Q: What does DFT-r2SCAN give for Ir on the Zr site in monoclinic ZrO2?
A: The distance from the Ir atom to its nearest neighbour, O (charge +3) is 1.88 Å, the displacement of the Ir atom from the lattice site (charge +3) is 0.05 Å, the distance from the Ir atom to its nearest neighbour, O (charge -1) is 2.01 Å, the displacement of the Ir atom from the lattice site (charge -1) is 0.30 Å, the distance from the Ir atom to its nearest neighbour, O (charge -3) is 2.00 Å and the displacement of the Ir atom from the lattice site (charge -3) is 0.93 Å.